Computed values

| crystal | system | theory | remark | segregation energy from a substitutional site in bulk Si (negative if bound) [eV] |
|---|---|---|---|---|
| B substituting for Si at the Σ9 (221)[1-10] symmetric tilt grain boundary in diamond-cubic Si | substituting at Si site lying 1.2 Å from the boundary plane, total charge 0, one solute atom per 1.33 nm² | r²SCAN | not checked against measurements; its zero is rough, as the thin grains aren't like the bulk; a carrier is delocalized, so it depends on the cell's size | -0.14 |